the Hf atom at the [1-100]-axis symmetric tilt grain boundary on the (11-21) plane of hcp Ru (0.84 nm² per solute atom) was studied in r2SCAN meta-GGA (remark: not checked against measurements; the host has moments that may be an artifact), where its surface segregation energy from a substitutional site in bulk Ru, solute left at its as-cleaved site (negative if bound) equals -1.11 eV. Nb segregant at the Ti-terminated Ru(0001)/TiN(111) coincidence interface (1.01 nm² of interface per solute atom, surface cell ratio 16:13, relative rotation 13.9°, residual TiN strain 0.3% / 0.3%) was studied in r2SCAN meta-GGA (remark: not checked against measurements; an idealized interface, with no sites tried inside the TiN; the conductor would break within itself first), where its free-surface segregation energy of a substitutional solute in ruthenium, segregated to the Ru fracture surface (negative if bound) equals -0.58 eV. interfacial Cl at coincident Ru(0001)/TaN(0001) (WC type, N-terminated) (1.01 nm² of interface per solute atom, surface cell ratio 16:13, relative rotation 13.9°, residual TaN strain 2.2% / 2.2%) was studied in r2SCAN meta-GGA (remark: not checked against measurements; an idealized interface, with no sites tried inside the TaN; the fracture surfaces are metastable), where its free-surface segregation energy of a solute from a substitutional site in bulk Ru to the TaN fracture surface (negative if bound) equals -7.51 eV.